DFT results

Task: estimate the r2SCAN result for Ti2RuZn in P4/mmm (remark: without LO-TO splitting).
Answer: ω$_{max}$(Γ) 312 cm⁻¹

Q: What does HSE06 give for Cd$_{4}$SSe$_{2}$Te in P2/m (remark: without LO-TO splitting)?
A: The ω$_{max}$(Γ) is 178 cm⁻¹.

Q: What does r2SCAN give for Cu2Sb-type AlMnGe (remark: without LO-TO splitting)?
A: The ω$_{max}$(Γ) is 344 cm⁻¹.

Task: estimate the PBEsol result for In$_{5}$NP$_{3}$As in R3m (remark: without LO-TO splitting).
Answer: ω$_{max}$(Γ) 495 cm⁻¹

Task: estimate the PET-OMat-S (machine-learned potential) result for Mg$_{3}$BN$_{3}$ in P4/mmm (+3% biaxial strain in the (001) plane, other dimensions held) (remark: without LO-TO splitting).
Answer: ω$_{max}$(Γ) 1693 cm⁻¹

Q: What does rVV10 give for Nb2S in P4/nmm (+3% uniaxial strain along [110]) (remark: without LO-TO splitting)?
A: The ω$_{max}$(Γ) is 302 cm⁻¹.

Task: estimate the HSE12s result for TaCo$_{2}$Si$_{2}$ in I4/mmm (remark: without LO-TO splitting).
Answer: ω$_{max}$(Γ) 579 cm⁻¹

Q: What does r2SCAN give for Ti2CSb in P63/mmc (remark: without LO-TO splitting)?
A: The ω$_{max}$(Γ) is 586 cm⁻¹.

Task: estimate the r2SCAN result for Bi$_{2}$CdSr$_{2}$ in Cmc2$_{1}$ (remark: without LO-TO splitting).
Answer: ω$_{max}$(Γ) 144 cm⁻¹

Q: What does PET-OMAD-S+D3(BJ) (machine-learned potential) give for Ag$_{2}$CaTe$_{2}$ in P-3m1 (remark: without LO-TO splitting)?
A: The ω$_{max}$(Γ) is 189 cm⁻¹.

Q: What does HISS give for Al$_{3}$CoPt$_{2}$ in P4/mmm (+1.5% uniaxial strain along [110], other dimensions held) (remark: without LO-TO splitting)?
A: The ω$_{max}$(Γ) is 399 cm⁻¹.

Task: estimate the PBEsol result for GaPd in Pnma (on the lattice of PdSn) (remark: without LO-TO splitting).
Answer: ω$_{max}$(Γ) 142 cm⁻¹